With HSE12+SOC, we obtain for PdCsBr₃ (#12) a calculated bandgap of 3.12 eV.

With r²SCAN, we obtain for NbCs₃Po₄ (#217) a calculated bandgap of 1.35 eV.